Computed values

| compound | symmetry | case | functional | result |
|---|---|---|---|---|
| tetragonal Ga<sub>4</sub>Ni<sub>9</sub>Mn<sub>3</sub> | P4/mmm, no. 123 | +1.6% (001) biaxial strain | PBE | density of states within about 0.4 eV of the Fermi energy 0.632 states/eV per atom; spin polarization around the Fermi energy -20.54 %; largest local spin magnetic moment μ<sub>spin</sub> 3.415 μ_B; energy difference ΔE with respect to the unstrained lattice 2.209 meV atom⁻¹; mean biaxial stress (tension positive) 1.541 GPa |
| monoclinic Al<sub>2</sub>Ga<sub>2</sub>ScN<sub>5</sub> | C2/m, no. 12 | - | PET-OMat-S+D3(BJ) (machine-learned potential) | average volume per atom 9.4 Å³ per atom |